| Compound | Space group | Case | Theory | Remark | Result |
|---|---|---|---|---|---|
| 4H-carborundum | - | F_{C}-Vac_{Si} associate, at the hexagonal C site and the quasi-cubic Si site, total magnetic moment 0 μB (charge -1) and 1 μB (charge -2), metastable state of charge -2 | r2SCAN + one-dimensional multiphonon theory with HSE06 coupling | a lower electronic state was found; such values missed their lab check badly, and real capture can be far faster | direct nonradiative multiphonon electron capture cross section at T = 300 K, initial charge state -1 3.2e-17 cm² |
| monoclinic HfO2 | P21/c | interstitial C, net spin 1 μB at charge +1 and 0 μB at charge 0 | HSE06 + one-dimensional multiphonon theory | the host also self-traps holes; from an extrapolated curve; such values missed their lab check badly, and real capture can be far faster | hole-capture cross section of the 0 charge state at 300 K, direct multiphonon process 4.9e-24 cm²; hole-capture cross section of the 0 charge state at 450 K, direct multiphonon process 6.2e-23 cm²; hole trapping coefficient at 300 K via direct multiphonon emission, trap charge state 0 prior to capture 3.2e-17 cm³/s; activation energy of the hole capture cross section near 300 K for charge state 0 0.13 eV |